Simulation summary

When AlTa (Cmcm) is calculated with hybrid DFT (HSE06), the density of states within about 0.2 eV of the Fermi level is 0.306 states/eV per atom. We ran DFT (PBEsol) on β-Al2TiO5 (Cmcm) (-2% uniaxial strain along [001]) and found that its lowest optical phonon at the zone centre (negative if imaginary) is 175.2 cm⁻¹, its mean electronic relative permittivity is 4.152 and its long-wavelength refractive index (mean over directions) is 2.038. As measured, unstrained Al2TiO5 (Cmcm) has a refractive index of 2.06 (at 589 nm, greatest principal value). We ran DFT-LDA on CaMgO8S2 (R-3) and found that its calculated smallest direct gap is 6.119 eV. When Al4SiSnTe2 (I-4) is calculated with DFT (r2SCAN), the calculated smallest direct gap is 1.277 eV. When AgAuBeS4Si (I-4) is calculated with r2SCAN+SOC (remark: doubtful: the cell and its end members may not have kept one structure), the energy of mixing from BeAg2SiS4 and BeAu2SiS4 in the I-4 structure is -2.286 meV/atom. When K2AlTlTe4 (I-42m) is calculated with DFT (PBEsol), the calculated smallest direct gap is 0.725 eV. When Au8TaZr (Cmmm) is calculated with HISS, the volume is 17.9 Å³/atom. We ran DFT (r2SCAN) on ZrNb2N3 (P-6m2) and found that its resistivity from phonons at 300 K (in the basal plane) is 35.08 μΩ cm, its resistivity from phonons at 300 K (along c) is 80.29 μΩ cm, its electron-phonon coupling constant λ is 0.400 and its electrons' mean free path at 300 K is 6.045 nm. We ran mBEEF on BaCuZr (P4/nmm) and found that its density of states within about 0.2 eV of the Fermi level is 1.154 states/eV per atom. We ran PET-OMAD-S (machine-learned potential) on CsLiS (P6_3/mmc) and found that its volume is 26.6 Å³/atom. We ran DFT (PBEsol) on Al2YZn3 (P6/mmm) and found that its elastic constant C33 is 170.0 GPa, its elastic constant C44 is 42.65 GPa, its Drude plasma energy (mean over directions) is 5.186 eV, its Drude plasma energy (in the basal plane) is 5.085 eV, its Drude plasma energy (along c) is 5.384 eV and its resistivity times mean free path, ρλ (mean over directions) is 11.72 10⁻¹⁶ Ω m². We ran hybrid DFT (HSE06) on N2Si (Pa-3) and found that its calculated smallest direct gap is 7.360 eV. When KN3 (R-3m) is calculated with hybrid DFT (HSE06), the calculated band gap is 5.39 eV. When BaCs2Mg2S4 (C2/m) is calculated with r2SCAN+D3(BJ)-ATM (remark: doubtful), the hole mass (harmonic mean over directions) is 1.312 m_e. When Be2BiSb3Si2 (C2) is calculated with DFT (r2SCAN), the lattice constant a is 13.12 Å, the lattice constant b is 5.852 Å, the lattice constant c is 5.871 Å, the density is 5.341 g/cm³, the mean distance to the nearest neighbour is 2.492 Å and the β of the conventional cell is 116.5 °. We ran hybrid DFT (HSE06) on Al3Fe2Mn (P4/mmm) (remark: doubtful: it relaxed to a cell whose proportions differ from the given one's by over 8%) and found that its density of states within about 0.2 eV of the Fermi level is 0.274 states/eV per atom, its spin polarisation near the Fermi level is -28.84 %, its elastic constant C11 is 21.39 GPa, its elastic constant C12 is 214.3 GPa, its elastic constant C13 is 83.95 GPa and its elastic constant C33 is 153.7 GPa. When As6Ga4In3P (Cm) is calculated with PET-OMat-S (machine-learned potential), the volume is 25.8 Å³/atom. We ran HSE06+BSE on zinc-blende BP (F-43m) and found that its refractive index at 589 nm with excitons is 3.225. Measurements on BP (F-43m) find a refractive index of 3. When MgZn3O4 (Pmm2) is calculated with TM (remark: doubtful: it includes the strain energy of another functional's geometry), the formation energy is -1.74 eV/atom. When CaPPd (P6_3/mmc) is calculated with DFT (PBEsol), the lowest optical phonon at the zone centre (negative if imaginary) is 73.91 cm⁻¹, the resistivity from phonons at 300 K (in the basal plane) is 21.60 μΩ cm, the electron-phonon coupling constant λ is 0.665 and the electrons' mean free path at 300 K is 4.411 nm. When IrLiMgSn (F-43m) is calculated with revTPSS, the volume is 16.0 Å³/atom. We ran DFT (PBEsol) on Ca2In3MgZn4 (C222) and found that its volume is 21.7 Å³/atom. We ran MACE-MPA-0 (machine-learned potential) on InMgZr2 (I4/mmm) and found that its volume is 22.1 Å³/atom. When PbRhTa (F-43m) is calculated with DFT (r2SCAN), the hole mass (harmonic mean over directions) is 0.533 m_e.